First-principles data

compound	case	functional	remark	result
amorphous-phase InGaZnO4	H atom (neighbours In at 1.79 Å (which has 4 O), Zn at 1.99 Å (4 O); nearest O at 2.77 and 2.79 Å) at interstitial H (charge -1; as H on metal; nearest metals In at 1.8 Å, Zn at 2.0 Å, Ga at 2.9 Å, Ga at 3.0 Å and Ga at 3.2 Å)	r2SCAN meta-GGA	such values missed their lab check, which had only other elements; a learned potential made the glass; usually not the lowest form at this charge; includes a lasting rearrangement of the glass	²H C_Q 0.060 MHz; quadrupole asymmetry parameter η 0.09
a-SiO2 (1.4 free OH nm⁻²)	etch step (*O)3Si(OH) + HCl(g) → (*O)3SiCl + H2O(g) (HCl replacing OH), Si center with Si-O distances of 1.62, 1.64, 1.64 and 1.66 Å before reaction, 1.62 Å bond cleaved, 1.45 nm² simulation cell	r²SCAN+rVV10	one patch of a glass that a learned potential made; one site of one small amorphous model; the surface is metastable, as it has a lower form	calculated HOMO–LUMO gap of the thin slab before the step, including surface states 5.79 eV